Ti3Si2 (P4/mbm) by DFT-r2SCAN → plasma energy 3.5 eV, root mean square Fermi speed 0.31 ×10⁶ m/s, coupling weighted logarithmic mean phonon energy 28 meV, coupling weighted root mean square phonon energy 32 meV, lambda times mean square phonon energy 320 meV², phonon energy below which half of lambda lies 26 meV